Computed values

Crystal, Symmetry, System, Theory, Result
CsNaTe, P4/nmm, -, HSEsol, E_form -1.15 eV/atom
Zn15SnTe16, I-43m, (100) face, r2SCAN+rVV10, γ_surf 0.73 J m-2
La4Al2N3, P-3m1, -, GGA-PBEsol, E_form -0.92 eV/atom
W2MoGa, P4/nmm, -, r²SCAN, E_form -0.02 eV/atom
Na5TlC12(BH4)2, P-3m1, -, r2SCAN+rVV10, shear elastic modulus 48 GPa; Young's modulus of elasticity 116 GPa
FeCoAl2, I4/mmm, -, r²SCAN, magnetic moment per atom 0.00 Bohr magnetons per atom
BaPbCdF6, P3m1, -, r2SCAN+U, magnetic moment per atom 0.00 Bohr magnetons per atom
orthorhombic niobium oxyphosphate, -, -, r²SCAN, E_form -2.70 eV/atom
KSr2Y2Ge2O8(AsO4), I41/acd, -, HSE06, E_form -2.56 eV/atom
TaW2Co2NiB3, Amm2, -, r²SCAN, E_form -0.38 eV/atom
Ga4Al2O9, C2/m, -, HSE06, HSE06 Fermi surface complexity factor for electrons 1; effective mass m* of electrons along the axis of smallest mass from the HSE06 hybrid functional 0.31 m_e; HSE06 electron effective mass along the heaviest direction 0.34 m_e; min[E_CB2(k) − E_CB1(k)] for k near the CBM (HSE06) 2.69 eV; assured HSE06 conduction-band complexity factor 1; assured electron density-of-states effective mass (HSE06) 0.32 m_e
LiCd2InSe2S2, Pmc21, -, r2SCAN+rVV10, cell volume per atom 25.4 A^3/atom